NiAl (Pm-3m), N at a vacancy of Ni near Ni on Al's site by r2SCAN -> distance from the N defect atom to the nearest Ni site of the perfect lattice 1.25 Å